First-principles data

* ZnIn2SnP4 (space group I-4), temperature: 300, grain: 1000: r²SCAN+rVV10 lattice thermal conductivity κL in the c direction at room temperature from the phonon BTE with the r2SCAN functional 38.63 W m-1 K-1
* K2CdZnP2 (space group Pmm2), temperature: 300: r²SCAN+rVV10 lattice thermal conductivity κL in the c direction at room temperature from the phonon BTE with the r2SCAN functional 2.53 W m-1 K-1
* Rb2BaSnTe4 (space group P21212), temperature: 300: r²SCAN+rVV10 lattice thermal conductivity κL in the c direction at room temperature from the phonon BTE with the r2SCAN functional 0.33 W m-1 K-1
* Pt16Sn15S17 (space group R3), temperature: 300: r²SCAN lattice thermal conductivity κL in the c direction at room temperature from the phonon BTE with the r2SCAN functional 7.71 W m-1 K-1
* hexagonal zinc(II) sulfide, temperature: 300: r²SCAN+rVV10 lattice thermal conductivity κL in the c direction at room temperature from the phonon BTE with the r2SCAN functional 39.31 W m-1 K-1 [measured: ZnS (phase not stated): thermal conductivity = 27 W/(m K) (grade ZnS(m))]
* β-NaFeO2-type cadmium germanium nitride, temperature: 300: r²SCAN lattice thermal conductivity κL in the c direction at room temperature from the phonon BTE with the r2SCAN functional 27.38 W m-1 K-1
* CaAlTiN3 (space group Cc), temperature: 300: r²SCAN lattice thermal conductivity κL in the c direction at room temperature from the phonon BTE with the r2SCAN functional 18.23 W m-1 K-1
* Ca3CdO4 (space group I4/mmm), temperature: 300: r²SCAN lattice thermal conductivity κL in the c direction at room temperature from the phonon BTE with the r2SCAN functional 12.48 W m-1 K-1
* Tl2CuCdScTe4 (space group R3m), temperature: 300: r²SCAN lattice thermal conductivity κL in the c direction at room temperature from the phonon BTE with the r2SCAN functional 0.27 W m-1 K-1
* YFe3IrAs12 (space group R-3), temperature: 300: r²SCAN lattice thermal conductivity κL in the c direction at room temperature from the phonon BTE with the r2SCAN functional 1.47 W m-1 K-1
* ScAlBr4Cl2 (space group C2), temperature: 300: r²SCAN+rVV10 lattice thermal conductivity κL in the c direction at room temperature from the phonon BTE with the r2SCAN functional 0.87 W m-1 K-1
* ZnBeTe2 (space group I-42d), temperature: 300: r²SCAN+rVV10 lattice thermal conductivity κL in the c direction at room temperature from the phonon BTE with the r2SCAN functional 15.91 W m-1 K-1